Ir/SiGe(001) by DFT-r2SCAN => interface energy -0.890 J/m²
GaAs₀.₀₆₂₅P₀.₃₁₂₅Sb₀.₆₂₅/AlP heterojunction, (110) orientation, at the in-plane lattice constant of Al₀.₅₆₂₅Ga₀.₄₃₇₅As by HSE06 + SOC => electron barrier from the first layer into the second -0.158 eV, hole barrier from the first layer into the second 1.57 eV, theoretical first layer's gap 0.625 eV, theoretical second layer's gap 2.04 eV